Calculated properties

At the DFT (r2SCAN) level, Sc2SnN (R-3m) shows a calculated band gap including spin-orbit coupling of 0.00 eV.
According to r2SCAN+rVV10, monoclinic Ca3Th2PuP6 (C2/m) has an electric field gradient V_zz at Th of 9.96 ×10²¹ V/m², a Th-site field-gradient asymmetry parameter of 0.04, a magnitude of the Th quadrupole coupling constant of 749 MHz and a Th NQR frequency ν_NQR (highest line) of 225 MHz.
At the r2SCAN+rVV10 level, monoclinic Ag2Te2S (C2/m) shows an electric field gradient V_zz at S of 14.2 ×10²¹ V/m², a S-site field-gradient asymmetry parameter of 0.14, a magnitude of the S quadrupole coupling constant of 23.8 MHz and a S NQR frequency ν_NQR (highest line) of 11.9 MHz.
According to DFT (r2SCAN), orthorhombic niobium monosulfide (NbS) (Pnma) has an elastic stiffness C44 of 58.4 GPa, an elastic stiffness C55 of 117 GPa and an elastic stiffness C66 of 134 GPa.
At the DFT (r2SCAN) level, tetragonal CrMnRh4Ga2 (P4/mmm) (remark: metallic, and in good metals electrons carry most of the heat) shows a B/G of 2.26, a longitudinal acoustic velocity of 5.68 km/s, a shear wave velocity of 3.00 km/s, a mean sound speed of 3.35 km/s, a Debye characteristic temperature of 418 K and a minimum lattice contribution to the thermal conductivity of 1.1 W/m·K.
At the DFT (r2SCAN) level, orthorhombic TiCoIrPt (Pmmm) shows a Co spin moment magnitude (with SOC) of 1.72 μ_B.
According to DFT (r2SCAN), orthorhombic V12CoGa3 (Pmmm) has a minimum V–V interatomic distance of 2.18 angstrom, a V–Co nearest-neighbor distance of 2.57 angstrom and a V–Ga nearest-neighbor distance of 2.61 angstrom.
At the DFT (r2SCAN) level, cubic PdPtAl2 (Fm-3m) shows a Pd–Al nearest-neighbor distance of 2.65 angstrom and a Pt–Al nearest-neighbor distance of 2.65 angstrom.
According to DFT (r2SCAN), orthorhombic La3CuGe2 (Pnma) has a number of 5d electrons per lanthanum atom in filled states of 2.1, an E_F-referenced center of mass of the occupied La 5d partial DOS of -1.78 eV, a number of 4f electrons per lanthanum atom in filled states of 0.1, an E_F-referenced center of mass of the occupied La 4f partial DOS of -1.37 eV, a number of 3d electrons per copper atom in filled states of 9.7 and an E_F-referenced center of mass of the occupied Cu 3d partial DOS of -3.35 eV.
At the r2SCAN+U+rVV10 level, Mn2IBrCl2 (R3m) shows a magnetization M of 0.00 μ_B/atom.
At the r2SCAN+rVV10 level, monoclinic Nb2PtS6 (C2/m) shows a modulus of rigidity (G) of 28.5 GPa, an E of 71.6 GPa, a Poisson ratio of 0.25, a mass density of 5.44 g/cm3, a bulk modulus under hydrostatic loading of 35.5 GPa and a Ranganathan–Ostoja-Starzewski anisotropy index of 4.1.
According to r2SCAN+rVV10, monoclinic AuGeTe4 (C2/m) has a 400–700 nm absorption cross section per volume of a sphere in water in the small-particle limit of 13 μm²/μm³ and a 700–1350 nm absorption cross section per volume of a sphere in water in the small-particle limit of 1.7 μm²/μm³.
At the DFT (r2SCAN) level, monoclinic Zr3Ag2Ga4 (C2/m) shows a number of 4p electrons per gallium atom in filled states of 2.4 and an E_F-referenced center of mass of the occupied Ga 4p partial DOS of -3.02 eV.
According to DFT (r2SCAN), Hf12InAl3 (P4/mmm) has a g(E_F) of 0.76 per eV per atom.
According to r2SCAN+rVV10, tetragonal Cs2AgPdBr5 (P4/mmm) has an electron density-of-states effective mass of 0.34 m₀, a 300 K effective density of conduction-band states N_C of 5e+18 cm⁻³, a CB1–CB2 separation of 4.37 eV, an effective mass of a hole (m*_h) of 0.40 m₀, a density of states effective mass of holes of 0.77 m₀ and an effective valence band density of states (300 K) of 1.7e+19 cm⁻³.
According to DFT (r2SCAN), tetragonal HfNbAg (P4/nmm) has a Bader partial charge averaged over Hf sites of 1.01 e, a Bader partial charge averaged over Nb sites of -0.27 e and a Bader partial charge averaged over Ag sites of -0.74 e.
According to r2SCAN+U, triclinic Zn3V4(PO4)6 (P-1) has an incompressibility of 138 GPa.
At the DFT (r2SCAN) level, monoclinic HfPt3Al (C2/m) shows a Pt–Al nearest-neighbor distance of 2.59 angstrom and a Hf–Pt nearest-neighbor distance of 2.64 angstrom.
According to DFT (r2SCAN), BaCu2In5 (Immm) has a calculated band gap of 0.00 eV.
At the r2SCAN+rVV10 level, orthorhombic K2SrCdSb2 (Pmc21) shows an energy spacing of the two uppermost valence bands of 0.00 eV.
At the DFT (r2SCAN) level, cubic MgRhCu4 (F-43m) shows a CIELAB lightness L* of 86, a color coordinate a* of 0.00, a b* value of 1 and a CIELAB chroma C* of 1.
At the DFT (r2SCAN) level, hexagonal Pd6InSb (P-6m2) shows an elastic stiffness C11 of 240 GPa, an elastic stiffness C12 of 129 GPa, an elastic stiffness C13 of 118 GPa, an elastic stiffness C33 of 256 GPa and an elastic stiffness C44 of 24.0 GPa.
According to DFT (r2SCAN), monoclinic Hf8C4N3 (C2/m) has a bulk resistivity times mean free path along the axis where the product is largest of 24.0 ×10⁻¹⁶ Ω m².
At the DFT (r2SCAN) level, Y4GaCBi (Cmcm) shows an interband contribution to ε_2 at 0.5 eV of 27, an interband contribution to ε_2 at 0.75 eV of 26, an interband contribution to ε_2 at 1 eV of 21, an interband contribution to ε_2 at 1.25 eV of 20, an interband contribution to ε_2 at 1.5 eV of 20 and an interband contribution to ε_2 at 2 eV of 14.
According to DFT (r2SCAN), monoclinic Pt5CuZn6 (P2/m) has a formation energy from the elements of -0.56 eV per atom.
According to r2SCAN+rVV10, CsInCl2 (C2/m) has a calculated band gap of 2.98 eV.
According to r2SCAN+rVV10, C5H7Cl3N2O (P21/c) has an E_hull of 178 meV/atom, a cohesive energy per atom of 4.34 eV per atom and a mass density of 1.70 g/cm3.
According to r2SCAN shifted to the HSE06 gap, monoclinic K2Cu2GeS4 (P2/c) has a refractive index along a* (λ = 589 nm) of 2.29, a b-axis refractive index at 589 nm of 2.41 and a n (E ∥ c, λ = 589 nm) of 2.51.
At the r2SCAN+rVV10 level, tetragonal Rb2AlBr5 (I4mm) shows a Bader partial charge averaged over Rb sites of 0.87 e, a Bader partial charge averaged over Al sites of 2.35 e and a Bader partial charge averaged over Br sites of -0.82 e.
According to r2SCAN+U, triclinic Cu2CrTi3(PO4)6 (P1) has a formation energy from the elements of -2.53 eV per atom.
According to DFT (r2SCAN), triclinic rubidium hydrogen selenate (RbHSeO4) (P1) has an electron m* (∥ a) of 0.61 m₀, an effective mass of electrons at an angle of 12° to the normal of the ab plane of 0.67 m₀ and a conduction-band effective mass 10° off the ac-plane normal of 0.69 m₀.
According to DFT (r2SCAN), triclinic strontium lithium nitridoaluminate (LiSrAl3N4) (P-1) has a band gap pressure coefficient of 2.9 meV/GPa, a calculated V(dE_g/dV) of -0.41 eV, a calculated slope of the minimum direct gap vs. ln(V/V_0) of -1.21 eV and a bulk modulus under hydrostatic loading of 139 GPa.